First-principles data

## biaxially strained H-passivated Si(001)-2×1 (ε = −3.0%), neutral Bi atom on Si's site, cell area 2.22 nm²
r2SCAN+rVV10 results
Hirshfeld charge of the Bi atom (in the second atomic layer): 0.14 e
Hirshfeld charge of the Bi atom (in the top atomic layer, without that site's H): 0.13 e